Calculated properties

| crystal | space group | system | theory | remark | result |
|---|---|---|---|---|---|
| L10 iron platinum | - | Sb_Pt, 1 in 16 | PBEsol | - | density of states within about 0.4 eV of the Fermi level 0.758 states/eV per atom; spin polarisation near the Fermi level -36.84 %; net spin moment of the cell 50.39 μB; largest spin moment on one atom 2.897 μB |
| ZrCoZn | P21/m | - | MS-PBEl | - | density of states within about 0.4 eV of the Fermi level 0.611 states/eV per atom |
| monoclinic ScSb3Se4Te2 | Cm, No. 8 | - | LDA | - | hole mass (harmonic mean over directions) 0.838 m_e |
| MnNi3Se4 | P-43m | S substituting for Se, 1 in 16 | GAM | - | substitution energy -0.32 eV |
| hexagonal Ti2VC | P63/mmc, No. 194 | (11-20) face, 7.3 Å film | r²SCAN | - | mean distance to the nearest neighbour 2.108 Å; distance between the film's outermost nuclei 6.026 Å; shortest distance between two atoms 2.000 Å |
| orthorhombic SrHN | Cmcm, No. 63 | (001) face, 8.1 Å film | mBEEF | - | surface energy 0.33 J/m² |
| tetragonal Nb5Se4 | I4/m, No. 87 | (001) face, 3.4 Å film | MS0 | - | density of states within about 0.2 eV of the Fermi level 0.553 states/eV per atom |
| tetragonal Ag2CuSnSe4 | I-42m, No. 121 | (100) face, 14.2 Å film | BEEF-vdW | doubtful: it includes the strain energy of another functional's geometry | surface energy 0.44 J/m² |